InGa2Al2Sb5 (space group #119)
functional: r²SCAN
density: 5.022 g/cm³
mean distance to the nearest neighbour: 2.686 Å
lattice constant a: 4.415 Å
lattice constant c: 31.11 Å
mean distance from the Sb site to its 4 nearest neighbours: 2.701 Å

Ge2Si3 (space group #74)
functional: HSE06
theoretical band gap: 0.99 eV

LaMoN3 (space group #63)
functional: HSE06
volume: 15.1 Å³ per atom

Sc6Co3RuNi2 (space group #107)
functional: r²SCAN
formation energy: -0.44 eV per atom

Au2InSnSb2 (space group #160)
functional: OFR2
remark: doubtful: it relaxed to a cell whose proportions differ from the given one's by over 8%
formation energy: -0.05 eV per atom

KZnAuSe2 (space group #67)
functional: r2SCAN+D3(BJ)
mean electronic relative permittivity: 5.657
long-wavelength refractive index (mean over directions): 2.378

Hf2ZrMoC4 (space group #47)
functional: HSE06
theoretical band gap: 0.00 eV

W2TiMoSe8 (space group Pmm2)
functional: r2SCAN+rVV10
remark: without LO-TO splitting
highest zone-center phonon: 333 cm⁻¹